formula, system, functional, remark, result
4H-SiC, "Be_{Si}-N_{C} pair, 4H polytype, charge 0, spin 1/2, on the hexagonal site of C and the hexagonal site of Si, about Cs symmetry, nucleus: C with 1 Be at 1.81 Å and 3 Si at 1.85 to 1.87 Å, 3.17 Å from the atom with the most spin, mean of 2 alike", r²SCAN on HSE06 geometries, -, atomic spin population (Voronoi partitioning) 0.065 electrons
V_O near the Al2SiO5/GaN(0001) interface, "3.3 Å into the amorphous Al2SiO5 from interface 1, the Ga face, (0001), of GaN against Al2SiO5, at a site bonded to 2 Al + 1 Si, Fermi level at the VBM of GaN, against O2 molecules", HISS, one site in one model; includes a wider rearrangement of the stack; not converged with the cell's size; a lower structure may be missing; not checked against measurements, E_form(q = +2) -0.45 eV
a single Ta adatom on bare RuAl(110), -, r²SCAN+rVV10, this method missed its lab check on barriers; the program warned about an electronic state; the slab's magnetism may be an artefact, activation energy for adatom hopping along the easiest direction 1.729 eV
CO adsorbed on amorphous Si3N4 with 4.3 F and 4.3 NH per nm², "coverage 0.86 per nm², reacted: its C on 1 N and 1 Si, inserted into a surface bond, and in the surface 1 Si-N bond opened", ωB97M-V//r²SCAN+rVV10, "not checked against measurements; one small patch, and a learned potential made the glass; the surface is metastable, as it has a lower form; other products may be lower", "reactive chemisorption energy, gas-phase reference (negative = exothermic) -0.13 eV"